Formula  Symmetry  Functional  Result
Ti$_5$P$_3$O  #193  DFT-r2SCAN  maximum ρλ over the transport axes 29.1 ×10⁻¹⁶ Ω m²
Gd2Ni7  R-3m  DFT-r2SCAN  L* (CIELAB colour) 82; a* value 0.00; b* 4; C*$_{ab}$ 4
Ti$_3$MoNi  #63  DFT-r2SCAN  distance between the nearest titanium and nickel atoms 2.62 Å; distance between the nearest titanium and molybdenum atoms 2.63 Å
MgIr3  Imm2  DFT-r2SCAN  shear modulus μ 137 GPa; modulus of elasticity 351 GPa; transverse contraction ratio 0.28; theoretical density 17.3 g/cm3; bulk modulus under hydrostatic loading 270 GPa; elastic anisotropy index Aᵁ 0.23
VMn$_2$Co  #225  DFT-r2SCAN  net magnetic moment μ 1.22 μ_B/atom
KSb$_2$F$_7$  #14  r2SCAN+rVV10  elastic stiffness constant C$_{44}$ 14.6 GPa; elastic stiffness constant C$_{55}$ 14.5 GPa; elastic stiffness constant C$_{66}$ 7.3 GPa; elastic stiffness constant C$_{15}$ -1.8 GPa; elastic stiffness constant C$_{25}$ 4.1 GPa; elastic stiffness constant C$_{35}$ -1.0 GPa
RbKP$_3$  #69  DFT-HSE06  computed bandgap energy 1.31 eV
HfCoNiGa  #216  DFT-r2SCAN  number of 5d electrons per hafnium atom in filled states 3.3; Hf 5d-band center vs. E$_F$ (occupied states) -3.01 eV; number of 3d electrons per cobalt atom in filled states 7.8; Co 3d-band center vs. E$_F$ (occupied states) -2.46 eV; number of 3d electrons per nickel atom in filled states 8.8; Ni 3d-band center vs. E$_F$ (occupied states) -2.68 eV